Computed values

| Formula | Method | Remark | Result |
|---|---|---|---|
| Pt adatom on free-standing graphene with a 21.8° tilt grain boundary of pentagon-heptagon pairs | r2SCAN+rVV10 | not checked against measurements; assumes that the spin changes freely | through-sheet diffusion barrier from where the atom lands 4.98 eV |
| single Na atom on suspended 1H-MoS2 monolayer with a 21.8° 5-7 tilt grain boundary having Mo-Mo bonds | RPBE on r2SCAN+rVV10 geometries | not checked against measurements | through-sheet diffusion barrier from where the atom lands 4.94 eV |
| one Sn atom on free-standing pristine monolayer 1T-PtS2 | r2SCAN+rVV10 | not checked against measurements; a trap on the path costs more to leave | through-sheet diffusion barrier from where the atom lands 2.58 eV |
| single Cr atom on S-deficient freestanding monolayer GaS, one S atom removed from the top surface | RPBE on r2SCAN+rVV10 geometries | not checked against measurements; a trap on the path costs more to leave; from below, a trap on the path costs more to leave | top-to-bottom penetration barrier (Eb) from the as-landed adsorbed state 2.01 eV; energy barrier for penetration through the sheet from below, measured from the landing site 1.29 eV |
| one Rh atom on free-standing graphene with a six-atom hole (one ring) whose 6 rim atoms are replaced by N | r2SCAN+rVV10 | not checked against measurements; the atom falls into the opening, which then holds it; leaving the opening costs more | through-sheet diffusion barrier from where the atom lands 0.00 eV |
| single Sb adatom on a free-standing pristine 1T-PtSe2 monolayer | HSE06+rVV10 on r2SCAN+rVV10 geometries | not checked against measurements; a trap on the path costs more to leave | through-sheet diffusion barrier from where the atom lands 2.25 eV |
| single Cr atom on freestanding 1H-WSe2 monolayer with one Se vacancy in the top Se layer | r2SCAN+rVV10 | not checked against measurements; assumes that the spin changes freely | top-to-bottom penetration barrier (Eb) from the as-landed adsorbed state 3.11 eV; energy barrier for penetration through the sheet from below, measured from the landing site 1.47 eV |
| one Na atom on a free-standing 1H-WSe2 monolayer with a top-bottom Se vacancy pair at the closest possible separation | r2SCAN+rVV10 | not checked against measurements | through-sheet diffusion barrier from where the atom lands 5.03 eV |
| single Ti atom on freestanding 1H-TaS2 monolayer with one S vacancy in the top S layer | rev-vdW-DF2 | not checked against measurements | top-to-bottom penetration barrier (Eb) from the as-landed adsorbed state 2.39 eV; energy barrier for penetration through the sheet from below, measured from the landing site 2.39 eV |
| one Nb atom on a free-standing 1H-WSe2 monolayer with a top-bottom Se vacancy pair at the closest possible separation | r2SCAN+rVV10 | not checked against measurements; leaving the opening costs more | through-sheet diffusion barrier from where the atom lands 2.12 eV |
| Pt/1T-PtSe2 monolayer with one upper-face Se monovacancy (one Pt atom, no substrate) | RPBE on r2SCAN+rVV10 geometries | not checked against measurements | top-to-bottom penetration barrier (Eb) from the as-landed adsorbed state 2.92 eV; energy barrier for penetration through the sheet from below, measured from the landing site 1.13 eV |
| single Ti atom on freestanding monolayer 1H-MoTe2 with a V_Mo defect | r2SCAN+rVV10 | not checked against measurements; the top is a crossing of two electronic states; a trap on the path costs more to leave; leaving the opening costs more | through-sheet diffusion barrier from where the atom lands 0.14 eV |
| one Ag atom on free-standing graphene with a divacancy whose 4 rim atoms are replaced by N | r2SCAN+rVV10 | not checked against measurements; leaving the opening costs more | through-sheet diffusion barrier from where the atom lands 0.20 eV; through-sheet diffusion barrier from the deepest site 0.24 eV |
| Al (single atom) / free-standing pristine hexagonal SiO2 bilayer | r2SCAN+rVV10 | not checked against measurements | through-sheet diffusion barrier from where the atom lands 0.97 eV |
| single Sn atom on freestanding pristine monolayer GaS | r2SCAN+rVV10 | not checked against measurements; assumes that the spin changes freely | through-sheet diffusion barrier from where the atom lands 1.97 eV |
| Hf/1T-ZrS2 monolayer with one upper-face S monovacancy (one Hf atom, no substrate) | HSE06+rVV10 on r2SCAN+rVV10 geometries | not checked against measurements; may not be converged; a trap on the path costs more to leave; assumes that the spin changes freely | top-to-bottom penetration barrier (Eb) from the as-landed adsorbed state 1.35 eV; energy barrier for penetration through the sheet from below, measured from the landing site 2.11 eV |
| atomic sulfur (one atom) on a pristine freestanding monolayer h-BN nanosheet | RPBE-D3(0) on r2SCAN+rVV10 geometries | r2SCAN+rVV10 missed the one such barrier measured; bonds of the sheet break open; the atom probably desorbs more easily than it passes; partly strain, at r2SCAN+rVV10's lattice constant | permeation barrier across the sheet relative to the landing site 5.92 eV |
| one Li atom on a free-standing 1H-WSe2 sheet with an O impurity on one Se site of the upper surface | RPBE on r2SCAN+rVV10 geometries | not checked against measurements | top-to-bottom penetration barrier (Eb) from the as-landed adsorbed state 3.89 eV; energy barrier for penetration through the sheet from below, measured from the landing site 3.42 eV |
| isolated Cu atom on suspended single-layer h-BN containing a V_B, strained 6% biaxially in tension | HSE06+rVV10 on r2SCAN+rVV10 geometries | not checked against measurements; leaving the opening costs more | through-sheet diffusion barrier from where the atom lands 0.19 eV |
| free-standing monolayer 1T-PtSe2 with one Pt vacancy and one adsorbed Y atom | r2SCAN+rVV10 | not checked against measurements; may not be converged; the atom pulls one of the sheet's from its place; a trap on the path costs more to leave; leaving the opening costs more | top-to-bottom penetration barrier (Eb) from the as-landed adsorbed state 3.96 eV; energy barrier for penetration through the sheet from below, measured from the landing site 1.32 eV |
| single Sr adatom on a free-standing pristine 1H-MoSe2 monolayer | HSE06+rVV10 on r2SCAN+rVV10 geometries | not checked against measurements; assumes that the spin changes freely | through-sheet diffusion barrier from where the atom lands 4.81 eV |
| single Ti adatom on freestanding single-layer h-BN with an N-centred tetravacancy (central N and its three neighbours removed) | r2SCAN+rVV10 | not checked against measurements; the atom falls into the opening, which then holds it; leaving the opening costs more | through-sheet diffusion barrier from where the atom lands 0.00 eV |
| Zr adatom on suspended graphene with a double vacancy in which 4 of the edge carbons are substituted by O | RPBE on r2SCAN+rVV10 geometries | not checked against measurements; leaving the opening costs more | through-sheet diffusion barrier from where the atom lands 1.23 eV |
| one V atom on a free-standing 1H-WS2 monolayer with a top-bottom S vacancy pair at the closest possible separation | r2SCAN+rVV10 | not checked against measurements | through-sheet diffusion barrier from where the atom lands 3.28 eV |